First-principles data

Within HSE06, ScInGa2O6 [P-3m1] (ε_biax = -2% in the (0001) plane) is found to have a calculated energy band gap of 4.05 eV.